{"compound": "ZrPdGa", "space_group": "P-62m", "method": "r2SCAN meta-GGA", "share of sunlight that a flat surface absorbs [%]": 45, "plasmonic quality −ε1/ε2 at 633 nm": 0.00, "reflectance at 633 nm [%]": 57, "transmittance of daylight through a film 10 nm thick [%]": 16, "contrast of the reflectance between polarisations at 633 nm [points]": 7, "mean ε2 of the transitions between bands from 800 to 2500 nm": 27.0}